Calculated properties

## bixbyite In2O3 (space group Ia-3), N on O's site next to interstitial F, charge -1, spin 1/2, about C1 symmetry, nucleus: In with 5 O at 2.12 to 2.27 Å and 1 F at 2.22 Å, 2.57 Å from the atom with the most spin
DD-PBE0 on HSE06 geometries results
remark: a lower, rearranged state exists; the isotropic part lacks core polarization
isotropic hyperfine coupling constant a_iso for ¹¹⁵In: -182 MHz
¹¹⁵In dipolar hyperfine coupling T (A∥ = A_iso + 2T): 12.1 MHz

## hydrogenated amorphous silicon carbon nitride (SiCN:H) with 39 at.% H (model composition Si₃₆N₂₂C₂₈H₅₄), reaction Si-H + HBr → Si-Br + H2 of one molecule with one Si-H bond, at one 1.49 Å bond picked for a low product, with the attacked Si bonded to 1 H and 3 N, and the leaving H to 1 Si
r2SCAN+rVV10 results
remark: not checked against measurements; the glass is a bond-switching model
energy of the pre-reaction complex relative to the gas-phase molecule and the bare glass: 0.23 eV